{"formula": "diamond cubic Si", "sg": "Fd-3m", "case": "Au on Si's site next to interstitial O, charge 0, spin 1/2, about Cs symmetry, nucleus: Si with 1 O at 1.62 Å, 2 Si at 2.33 Å and 1 Au at 2.42 Å, 3.99 Å from the atom with the most spin", "xc": "r2SCAN on HSE06 geometries", "remark": "the isotropic part lacks core polarization", "Si-29 contact hyperfine constant [MHz]": 13.0, "axial component b of the ²⁹Si hyperfine tensor (A∥ = a + 2b) [MHz]": 0.87}
{"formula": "tetragonal ZrO2:C (P42/nmc, C at 3.12% of cations)", "case": "relaxed lattice parameters and positions (zero stress), one Zr31CO64 SQS, no configurational averaging", "xc": "LDA", "remark": "not checked against measurements", "shortest cell edge in the pseudocubic setting [Å]": 5.037, "intermediate pseudo-cubic cell parameter [Å]": 5.037, "longest pseudocubic axis [Å]": 5.099}
{"formula": "Ta((CH3)3CN)(NH) adsorbed on N-terminated ε-TaN(10-11)", "xc": "rev-vdW-DF2", "shortest Ta–N bond length between adsorbate and surface [Å]": 2.09, "minimum Ta-Ta bond length between adsorbate and surface [Å]": 2.79, "shortest N–Ta bond length between adsorbate and surface [Å]": 2.04, "max. C-C bond length (adsorbate) [Å]": 1.54, "longest tantalum-nitrogen bond length in the adsorbate [Å]": 2.04, "C-N bond length of the adsorbed species [Å]": 1.48}
{"formula": "melt-quenched amorphous InGaZnO4 (quench rate 3 K/ps)", "case": "O atom (bonded to 2 In, 1 Ga and 1 Zn; 3.90 Å from the defect) at an O vacancy holding one H (charge -1; as H on metal; the missing O was bonded to 2 In, 1 Ga and 1 Zn; nearest metals In at 1.3 Å, In at 2.1 Å, Ga at 2.3 Å, Zn at 2.7 Å and Ga at 3.4 Å)", "xc": "r2SCAN", "remark": "not checked against measurements; a learned potential made the glass; metals trap two of the electrons, and in HSE06 such forms are almost never as stable as charge +1; without the cell's charged background, about 0.2 eV higher per unit of positive charge; with the core hole its sign may differ", "initial-state ΔBE(O 1s) vs. the O mean in the defect-free film [eV]": -0.06, "change in the atom's initial-state O 1s binding energy on introducing the defect [eV]": 0.51}
{"formula": "PtCu3", "sg": "Pm-3m", "case": "(001) top surface, current along [100], single crystal with fully diffuse surfaces", "xc": "r2SCAN + a Boltzmann size-effect model", "remark": "not checked against measurements; its bulk resistivity comes from a calculation that missed its lab check", "ρ_film (5 nm, 295 K) [uOhm cm]": 9.15, "ρ_film (10 nm, 295 K) [uOhm cm]": 6.49, "ρ_film (20 nm, 295 K) [uOhm cm]": 4.92}
{"formula": "wurtzite ZnS with Cd on 25% of the cation sites", "case": "stress-free, one quasi-random Zn36Cd12S48 cell", "xc": "r2SCAN", "remark": "not checked against measurements", "piezoelectric coupling coefficient k_t^2 [%]": 0.6}
{"formula": "monoclinic hafnium(IV) oxide", "sg": "P21/c, No. 14", "case": "(N_i–Nb_Hf) defect complex, charge 0, at a 3-fold site of O, C1 symmetry, local vibrational mode: the only one, mainly a stretch of O-N", "xc": "r2SCAN", "remark": "the structure may be metastable in r2SCAN", "KE(defect N)/KE(mode)": 0.56, "fraction of the mode's kinetic energy on one O atom 1.47 Å from the defect N atom": 0.40}
{"formula": "initially bare Pt(111), after adsorbing 5.0 H per nm²", "case": "0.80 nm² cell", "xc": "r2SCAN+rVV10", "remark": "r2SCAN+rVV10's magnetism here may be an artefact", "avg. Bader charge of H(ads) (fcc hollow, bound to 3 Pt) [e]": -0.06, "avg. H-Pt bond length (fcc hollow, added H bonded to 3 Pt) [Å]": 1.850}
{"formula": "CCHCCCH(C)O adsorbed on Ru(10-15)", "xc": "RPBE//rev-vdW-DF2", "remark": "the same calculation in rev-vdW-DF2 missed its lab check", "ΔE_form with CH4, H2O and H2 gases as the energy reference [eV]": 9.43}
{"formula": "zincblende gallium monophosphide", "case": "point defect Ti_Ga, q = +1, defect density 1×10²⁰ cm⁻³, without phonon-carrier scattering", "xc": "r2SCAN + T-matrix and Boltzmann transport", "remark": "this method missed its lab check on dopants that give free carriers; the defect's scattering is probably a little low", "κ_L at 200 K [W/m-K]": 70.4, "κ_L at 400 K [W/m-K]": 39.4, "κ_L at 600 K [W/m-K]": 27.8}
{"formula": "hafnium(IV) silicate (HfSiO4)", "sg": "I41/amd, No. 141", "case": "point defect V_O, charge -3, spin 1/2, about Cs symmetry, nucleus: Hf with 6 O at 2.20 to 2.74 Å, 1 Si at 2.53 Å and 1 Hf at 3.06 Å, with the most spin", "xc": "HSE06", "remark": "hardly checked against measurements for such a metal; the state is in doubt; the orbital term is left out, and may be large; the isotropic part lacks core polarization", "hafnium-177 hyperfine interaction tensor eigenvalue closest to zero [MHz]": -17.7, "¹⁷⁷Hf A-tensor eigenvalue of intermediate magnitude [MHz]": -39.1, "¹⁷⁷Hf principal hyperfine coupling constant (largest in magnitude) [MHz]": -58.6}
{"formula": "fourth intermediate in the aqueous cleavage of the Si-N bond of Si(NH2)2F-NHSiH3 (a cluster model of silicon nitride) by HF2⁻ with NH4⁺", "case": "3 further explicit waters, etchant at 1 mol/L, its parts already together, associative path; at this point: adduct", "xc": "B3LYP-D4/C-PCM", "Si–N(leaving group) distance [Å]": 1.920}
{"formula": "the reaction CoH* + H* → Co* + H2* on Co(0001)", "xc": "harmonic transition-state theory on rev-vdW-DF2", "remark": "this method missed its lab check on barriers; probably too high; only an estimate, as no saddle converged", "log10 of the forward rate coefficient in s⁻¹ per surface site at 200 °C, for unit coverages of the reactants": 4.0, "log10 of the forward rate coefficient in s⁻¹ per surface site at 300 °C, for unit coverages of the reactants": 5.9, "log10 of the forward rate coefficient in s⁻¹ per surface site at 400 °C, for unit coverages of the reactants": 7.2, "log10(k_rev/s⁻¹) at 300 °C, per site at unit coverages": 9.9}
{"formula": "gas-phase reaction PH2(hmds) → PH + SiMe3(NHSiMe3)", "case": "hmds: bis(trimethylsilyl)amido", "xc": "transition-state theory on ωB97M-V//PBE0-D3(BJ)", "remark": "not checked against measurements; the products need a change of spin", "common logarithm of the unimolecular rate coefficient in the high-pressure limit (s⁻¹), 200 °C": -12.0, "common logarithm of the unimolecular rate coefficient in the high-pressure limit (s⁻¹), 300 °C": -7.5, "common logarithm of the unimolecular rate coefficient in the high-pressure limit (s⁻¹), 400 °C": -4.4}
{"formula": "Mo(110), with half a layer of O in threefold hollows (2×1)", "case": "C atom (bonded to 3 H and In; C-In 2.18 Å; one of 2 alike) of intact adsorbed InMe3, coverage 0.89 per nm²", "xc": "r2SCAN on r2SCAN+rVV10 geometries", "remark": "at best metastable, as a reacted form is lower", "atoms-in-molecules (AIM) charge on C in the ground state [e]": -0.39, "Bader charge on core-ionised C, counting the hole's positive charge [e]": -1.21, "number of electrons gained by the adsorbate on core-hole formation from Bader analysis, which overestimates the charge transfer": 0.25}
{"formula": "an O vacancy with added 2 H near the interface of amorphous HfO2 on amorphous InGaZnO4", "case": "0.8 Å into the amorphous InGaZnO4 from interface 1", "xc": "r2SCAN", "remark": "one site in one model; a nearby site is lower; a lower state of another sort isn't counted; includes a wider rearrangement of the stack; a lower structure may be missing; the passivant doesn't stay bonded at the defect; not checked against measurements", "total energy gain from adding 2 free H atoms, with the Fermi level at the top of the valence band of amorphous InGaZnO4 [eV]": 9.30, "energy released on binding 2 free H atoms, for E_F at mid-gap of amorphous InGaZnO4 [eV]": 7.79, "passivation energy gain relative to 2 free H atoms (positive = bound), for the Fermi level at E_C in a-InGaZnO4 [eV]": 6.28}
{"formula": "amorphous SiO2 with 4.1 OH/nm²", "case": "reaction [C4H12NSi]* + Ru(C6H6)(chd) → [C4H12NSi]Ru(C6H6)* + chd (Ru(C6H6)(chd) = (benzene)(1,3-cyclohexadiene)ruthenium) at a full inhibitor layer of bis(dimethylamino)dimethylsilane (bound by SiMe2(NMe2)2 + H* → SiC4H12N* + C2H7N; 2.1 per nm²), less one molecule per cell,, in-plane cell area 1.45 nm², pressure of the gas 10 Pa", "xc": "transition-state theory on r2SCAN+rVV10", "remark": "not checked against measurements; a spectator ligand has slipped on or left its metal; an unconfirmed saddle; one patch of a glass that a learned potential made; the reference layer relaxed to a lower form; the slab has a lower form; with estimated vibrations", "log10 of the site-normalised net rate (s⁻¹) at 150 °C, parallel reactions not considered": -24.0, "log10 of the site-normalised net rate (s⁻¹) at 250 °C, parallel reactions not considered": -19.7, "log10 of the site-normalised net rate (s⁻¹) at 350 °C, parallel reactions not considered": -16.8}
{"formula": "amorphous InGaZnO_x (In/Ga/Zn molar ratio 2/1/2)", "case": "O atom (bonded to 3 In and 1 Zn at 1.95 to 2.64 Å), defect-free, melt-quenched sample 4", "xc": "HSE06 on r2SCAN geometries", "remark": "such values missed their lab check; a learned potential made the glass", "¹⁷O QCC (C_Q) [MHz]": 2.94}
{"formula": "the reaction CH3CH(CH3)NCH2* → CH3CH(CH3)NCH* + H* on Ni/Si-terminated NiSi(111)", "xc": "rev-vdW-DF2", "transition-state C–H bond length for the bond being broken [Å]": 1.54, "rigid-slab imaginary frequency at the first-order saddle point, given as a positive number [cm-1]": 748, "transition-state net Bader charge of the adsorbate [e]": -1.42, "ΔZPE‡ (forward) [eV]": -0.16}
{"formula": "Zn in place of one Si atom 1.5 Å below the Si-terminated IrSi(011) surface", "case": "axes b < a < c", "xc": "rev-vdW-DF2", "remark": "this method missed its lab check on pure metals", "E_f(Zn_Si) with respect to solid Zn and Si [eV]": 1.70, "segregation energy relative to the equivalent site 4.5 Å below the surface (negative if this site is favored) [eV]": 0.04}
{"formula": "elemental rhodium (Rh)", "sg": "Fm-3m, No. 225", "case": "freestanding 1.1 nm (111) film, 5 layers of atoms, upper face decorated with ordered chlorine adatoms (8 nm⁻²), J ∥ [10-1], T = 300 K", "xc": "RPBE on rescaled r2SCAN geometries", "remark": "not checked against measurements; the adsorbed atoms are so close that they probably repel and overlap; for the clean film: functionals differ widely on its moments", "ballistic conductance ratio G/G_clean (same crystallographic direction)": 0.820}
{"formula": "gaseous GaMe(SiMe3)", "case": "name: methyl(trimethylsilyl)gallium", "xc": "ωB97M-V//ωB97X-D3(BJ)", "remark": "not checked against measurements", "vertical ionization potential [eV]": 6.35, "adiabatic ionisation energy [eV]": 5.41, "vertical electron affinity [eV]": 0.52, "EA_adiab [eV]": 1.10, "anion vertical electron detachment energy (VEDE) [eV]": 1.51}
{"formula": "the Σ11 (113)[1-10] symmetric tilt grain boundary in fcc Ir", "case": "pulled along its normal at 0 K with the lateral lattice held, 22-site bicrystal 2.7 Å across at its narrowest with boundaries 13 Å apart, 450 eV cutoff, strain counted from the clean bicrystal's length, tension positive", "xc": "PBEsol", "normal stress at 0% elongation [GPa]": 0.4, "normal stress at 3% elongation [GPa]": 18.0, "normal stress at 6% elongation [GPa]": 31.1, "normal stress at 9% elongation [GPa]": 40.0}
{"formula": "AlN:Sc (33.3 cat%), layered hexagonal structure with the layers fixed flat", "case": "on a wurtzite-phase (0001) template at +3% epitaxial strain, single quasirandom Al32Sc16N48 supercell", "xc": "PBEsol", "remark": "not checked against measurements", "relative energy with respect to the wurtzite film [meV per formula unit]": 34.1}
{"formula": "O vacancy in the vicinity of the a-InGaZnO4/a-SiO2 interface", "case": "site in the amorphous SiO2 film, 0.3 Å off interface 1, bonds to 1 indium, 1 silicon and 1 zinc", "xc": "HISS", "remark": "one site in one model; shallow levels aren't counted; a nearby site is lower; a lower state of another sort isn't counted", "equilibrium charge state for E_F = E_VBM of a-InGaZnO4 [e]": 2, "stable defect charge for the Fermi level at the bottom of the conduction band of amorphous InGaZnO4 [e]": 0.00}
{"formula": "the gas-phase ion-pair formation e⁻ + BMe(OiPr) → BMe⁺ + OiPr⁻ + e⁻", "xc": "B2GP-PLYP-D3(BJ)//ωB97X-D3(BJ)", "remark": "not checked against measurements", "thermodynamic threshold (T = 0 K) [eV]": 11.70}
{"formula": "gas-phase reaction BiH2(OtBu) → BiH + tBuOH", "xc": "transition-state theory on CCSD(T)//PBE0-D3(BJ)", "remark": "not checked against measurements; the products need a change of spin", "common logarithm of the unimolecular rate coefficient in the high-pressure limit (s⁻¹), 200 °C": -2.8, "common logarithm of the unimolecular rate coefficient in the high-pressure limit (s⁻¹), 300 °C": 0.0, "common logarithm of the unimolecular rate coefficient in the high-pressure limit (s⁻¹), 400 °C": 2.0}
{"formula": "free-standing wz-AlN(10-10) (bulk space group P6_3mc, thickness of 6 cation layers)", "case": "(2×1) cell, 2 HCl(ads)/31 Å² on each side", "xc": "r2SCAN+rVV10", "remark": "the same calculation in HSE06 missed its lab check; sensitive to the arrangement of H; the k-mesh can miss a band edge", "mean bulk-based ionization potential (IP) of the top and bottom surfaces [eV]": 8.42}
{"formula": "the gas-phase dissociative ionization e⁻ + ZrCl3(OSiMe3) → ZrCl3 + OSiMe3⁺ (rearranged) + 2 e⁻", "xc": "B2GP-PLYP-D3(BJ)//ωB97X-D3(BJ)", "remark": "not checked against measurements", "thermodynamic threshold (T = 0 K) [eV]": 11.87}
{"formula": "bare TiN(100) slab", "case": "reaction WCl5 → WCl4* + Cl* at a full inhibitor layer of butanethiol (bound by BuSH → C4H9S* + ½ H2; 5.6 per nm²), in-plane cell area 1.78 nm², pressure of the gas 10 Pa", "xc": "transition-state theory on rev-vdW-DF2//r2SCAN+rVV10", "remark": "not checked against measurements; from a constrained structure, not a true saddle; the inhibitors move aside, over an unknown barrier; the reference layer relaxed to a lower form; the top may be a constrained point on the way into the layer; with estimated vibrations", "log10(k/s⁻¹) from the adsorbed state at 400 °C": -9.3}
{"formula": "bare C54-TiSi2(001)", "case": "HfCl4 adsorbed on a full inhibitor layer of ethanol (bound by EtOH → C2H5O* + H*; 5.1 per nm²), 1.57 nm² cell", "xc": "optB88-vdW//r2SCAN+rVV10", "remark": "not checked against measurements; the slab has a lower form", "ΔE_ads for the molecularly adsorbed state (negative = stable) [eV]": -0.47}
{"formula": "isolated system of one neutral sodium atom and one neutral iridium atom", "case": "most stable electronic state found within the spin-unrestricted approach", "xc": "scalar-relativistic r2SCAN", "S² expectation value at an internuclear distance of 2 Å": 2.02, "S² expectation value at an internuclear distance of 2.2 Å": 2.02}